We ran PBEsol on HSE06 geometries on the N(O)–Cl(O) pair in monoclinic zirconia (charge -1, spin 1/2, on the O site with 4 Zr at a mean 2.21 Å and the O site with 3 Zr at a mean 2.09 Å, about C1 symmetry, nucleus: Zr with 7 O at 2.06 to 2.28 Å, 3.11 Å from the atom with the most spin) (remark: not checked against measurements) and found that its quadrupole coupling eQVzz/h of ⁹¹Zr is -7.94 MHz.